Computed values

1. Y₂FeCo₃Si₄ [C222]: r²SCAN phonon contribution to the resistivity at room temperature along the best-conducting axis 8.20 uOhm cm, ratio of the largest to the smallest principal resistivity 2.55, ρph(77 K) from Ziman's formula with r2SCAN 1.37 uOhm cm, temperature coefficient of the phonon-limited resistivity at room temperature in r2SCAN 0.402 % per K, Drude momentum relaxation time at room temperature calculated with r²SCAN 23.8 fs, Drude plasma frequency calculated with r2SCAN 3.90 eV
2. KZr₅N₆ [P6̄m2]: r²SCAN phonon contribution to the resistivity at room temperature along the best-conducting axis 90.79 uOhm cm
3. Sc₃ZrN₄ [Pm3̄m]: PBEsol phonon contribution to the resistivity at room temperature along the best-conducting axis 11.15 uOhm cm, ratio of the largest to the smallest principal resistivity 1.00, resistivity due to phonon scattering at 77 K, calculated with Ziman's formula 0.39 uOhm cm, temperature coefficient of the phonon-limited resistivity at room temperature 0.528 % per K, electron momentum relaxation time at room temperature (Drude model) 17.6 fs, Drude plasma frequency ωp from PBEsol 5.00 eV
4. CoNi3Be5 [I4mm]: PBEsol phonon contribution to the resistivity at room temperature along the best-conducting axis 9.47 uOhm cm, ratio of the largest to the smallest principal resistivity 1.47, resistivity due to phonon scattering at 77 K, calculated with Ziman's formula 0.85 uOhm cm, temperature coefficient of the phonon-limited resistivity at room temperature 0.447 % per K, electron momentum relaxation time at room temperature (Drude model) 22.1 fs, Drude plasma frequency ωp from PBEsol 4.57 eV
5. MgHf₃B₄C₂ [R3̄m]: PBEsol phonon contribution to the resistivity at room temperature along the best-conducting axis 16.59 uOhm cm, ratio of the largest to the smallest principal resistivity 1.07, resistivity due to phonon scattering at 77 K, calculated with Ziman's formula 1.40 uOhm cm, temperature coefficient of the phonon-limited resistivity at room temperature 0.503 % per K, electron momentum relaxation time at room temperature (Drude model) 21.3 fs, Drude plasma frequency ωp from PBEsol 3.64 eV
6. MnAu₃ [Pm3̄m]: PBEsol phonon contribution to the resistivity at room temperature along the best-conducting axis 17.08 uOhm cm, unsigned mean current spin polarisation with phonon scattering alone 0.00 %, phonon-limited current spin polarization P, maximized over direction 0.00 %
7. CaMgZn4Al4Ge4 [P3m1]: r²SCAN phonon contribution to the resistivity at room temperature along the best-conducting axis 14.56 uOhm cm
8. HfNbBi2 [P4/nmm]: r²SCAN phonon contribution to the resistivity at room temperature along the best-conducting axis 11.05 uOhm cm
9. YGeSi [Cmcm], spin-orbit: if heavy: r²SCAN phonon contribution to the resistivity at room temperature along the best-conducting axis 19.46 uOhm cm, ratio of the largest to the smallest principal resistivity 5.11, Ziman resistivity ρe-ph at T = 77 K (r²SCAN plus SOC correction, if any) 5.11 uOhm cm, (1/ρ)(dρ/dT) of the phonon-limited resistivity at room temperature in r2SCAN with any SOC correction 0.357 % per K, Drude momentum relaxation time of electrons at room temperature in r2SCAN, with any spin-orbit coupling correction included 5.9 fs, plasma frequency ωp (r²SCAN, with any spin-orbit correction) 5.32 eV
10. Mg₅ZrAg₄In₂ [P4/mmm], spin-orbit: if heavy: r²SCAN phonon contribution to the resistivity at room temperature along the best-conducting axis 10.64 uOhm cm, ratio of the largest to the smallest principal resistivity 2.19, Ziman resistivity ρe-ph at T = 77 K (r²SCAN plus SOC correction, if any) 2.48 uOhm cm, (1/ρ)(dρ/dT) of the phonon-limited resistivity at room temperature in r2SCAN with any SOC correction 0.352 % per K, Drude momentum relaxation time of electrons at room temperature in r2SCAN, with any spin-orbit coupling correction included 14.7 fs, plasma frequency ωp (r²SCAN, with any spin-orbit correction) 5.07 eV
11. GdMnNiCu₃ [Amm2]: PBEsol phonon contribution to the resistivity at room temperature along the best-conducting axis 16.09 uOhm cm, mean current spin polarization ⟨P⟩ (e-ph scattering only) -40 %, unsigned mean current spin polarisation with phonon scattering alone 40 %, phonon-limited current spin polarization P, maximized over direction 49 %
12. Sc₂SiBSe [P6̄m2]: PBEsol phonon contribution to the resistivity at room temperature along the best-conducting axis 12.69 uOhm cm, ratio of the largest to the smallest principal resistivity 8.86, resistivity due to phonon scattering at 77 K, calculated with Ziman's formula 1.33 uOhm cm, temperature coefficient of the phonon-limited resistivity at room temperature 0.436 % per K, electron momentum relaxation time at room temperature (Drude model) 17.5 fs, Drude plasma frequency ωp from PBEsol 3.94 eV